Simulation summary

Task: estimate the r²SCAN result for MgTi3Ir4 (R-3m).
Answer: occupation n_3d per Ti atom 2.8, titanium 3d band centre (filled states only, Fermi level at zero) -3.42 eV, occupation n_5d per Ir atom 8.1 and iridium 5d band centre (filled states only, Fermi level at zero) -3.86 eV

Task: estimate the r2SCAN shifted to the HSE06 gap result for Ba3W2O9 (#166).
Answer: direct-transition absorption onset at α = 1 × 10⁴ cm⁻¹ 4.24 eV, theoretical onset energy in excess of the band gap Eg 0.09 eV, direct-transition absorption onset at α = 10 × 10⁴ cm⁻¹ 4.88 eV, optical absorption coefficient for vertical transitions at a wavelength of 589 nm 0.00 per μm and ideal solar conversion efficiency of a 0.5 micron thick PV cell without phonon-assisted absorption 0.0 %